Within HSE06 on r²SCAN geometries, a Ga atom (bonded to 5 O; 3.96 Å from the defect) at an O vacancy holding one H (charge -1; as H on metal; the missing O was bonded to 1 In, 1 Ga and 2 Zn; nearest metals Zn at 1.7 Å, Zn at 1.8 Å, Ga at 1.8 Å, In at 2.6 Å and Zn at 3.3 Å) in amorphous InGaZnO4 (cooled at 270 K/ps) (remark: such values missed their lab check; a learned potential made the glass; it may ionize in a larger cell; metals trap two of the electrons, and in HSE06 such forms are almost never as stable as charge +1) is found to have a ⁷¹Ga quadrupolar coupling constant C_Q of -8.6 MHz.